First-principles data

## ordered Ge₀.₃Si₀.₇ (R3m, rhombohedral), (0001) biaxial strain, ε = +1.5%
hybrid DFT (HSE06) results
lattice parameter along the a axis: 3.953 Å
cell parameter along the c axis: 47.41 Å
crystal density: 3.219 g cm⁻³
mean nearest-neighbour distance: 2.377 Å
shortest Si–neighbor distance in the first coordination shell: 2.349 Å
d_max from Si to its first coordination shell: 2.416 Å

## CaIr2SiSn (I4mm)
DFT (PBEsol) results
minimum optical phonon frequency ω_min at the Γ point (imaginary modes negative): 113.7 cm^-1

## BaMoAsO₆ (P312, trigonal)
MGGAC results
largest atomic spin magnetic moment: 0.826 Bohr magnetons

## TiTaAl2 (P2/m)
DFT (PBEsol) results
formation energy per atom: -0.13 eV per atom